Calculations on cubic Ta3Ga2N (space group P4132) with DFT-HSE06 yield a calculated band gap Eg of 0.0 eV.
With DFT-r2SCAN, we obtain for orthorhombic Lu2MgSe4 (space group Pnma) a calculated band gap Eg of 2.0 eV.
Calculations on orthorhombic CaZn10Al2 (space group Fmmm) with DFT-r2SCAN yield a calculated band gap Eg of 0.0 eV.
Calculations on monoclinic TiNb2O7 (space group Cm) with DFT-HSE06 yield a calculated band gap Eg of 3.7 eV.